When ScSnIO6 (space group P312, no. 149) ((0001)-plane biaxial strain: +2.4%, cell clamped out of plane) is calculated with r²SCAN (remark: without LO-TO splitting), the highest zone-center phonon is 635 cm⁻¹. When LaSc2InN4 (space group Pmmm, no. 47) is calculated with PET-OMat-S (machine-learned potential) (remark: without LO-TO splitting), the highest zone-center phonon is 577 cm⁻¹.